Computed values

An ordered monolayer of the alkyne C20H38 (R-C≡CH → RCC* + ½ H2, R = octadecyl) on pristine Ru(0001) (5.29 molecules per square nanometre, with 1 in the computational cell) was studied in optB88-vdW on rev-vdW-DF2 geometries (remark: not checked against measurements), where its per-molecule reaction energy ΔEr (from the uncoated surface and gaseous reactant, ΔEr < 0 favorable) equals -4.24 eV.
A Zn atom (bonded to 4 O; 3.16 Å from the defect) at an O vacancy holding one H (charge +1; as H on metal; the missing O was bonded to 2 In and 2 Zn; nearest metals Zn at 1.8 Å, Zn at 2.3 Å, In at 2.5 Å, In at 2.6 Å and Zn at 2.8 Å) in a-In-Zn-O (cation ratio In:Zn = 1:3) was studied in HSE06 on r2SCAN geometries (remark: such values missed their lab check; a learned potential made the glass), where its ⁶⁷Zn NMR quadrupolar coupling parameter C_Q equals 17.9 MHz.